When Zr2WS6 (C2/m) is calculated with r²SCAN+rVV10, the volume per atom is 21 Å³/atom.